With r2SCAN+rVV10, we obtain for Mg₂Cd₂SeS₃ in Pmc2₁, orthorhombic a theoretical density of 3.80 g/cm3, a signed distance to the hull of all other phases (positive above) of 36 meV per atom and an E_coh of 3.47 eV atom⁻¹.
Calculations on NaSrIrH₆ in F4̄3m, cubic with r2SCAN yield a theoretical density of 4.97 g/cm3, a signed distance to the hull of all other phases (positive above) of -50 meV per atom and an E_coh of 3.32 eV atom⁻¹.
Calculations on KAuTe in Imma, orthorhombic with r2SCAN yield a theoretical density of 5.71 g/cm3 and a signed distance to the hull of all other phases (positive above) of 16 meV per atom.
Calculations on LaRh₂As₂ in P4/nmm, tetragonal with r2SCAN yield a theoretical density of 8.81 g/cm3, a signed distance to the hull of all other phases (positive above) of -13 meV per atom, an E_coh of 5.18 eV atom⁻¹ and a DOS at EF of 0.52 per eV per atom.